DFT results

According to r²SCAN, Pd7Bi [Fm-3m, no. 225] has an interband ε2 (3 eV) of 14 and an interband ε2 (5 eV) of 5.4. At the r2SCAN+rVV10 level, Rb2Li2ZrSe4 [C2/m] shows a hole mass (along b) of 0.32 m_e, a hole mass (at 2° from a) of 1.3 m_e and a hole mass (at 2° from the normal to the ab plane) of 38 m_e.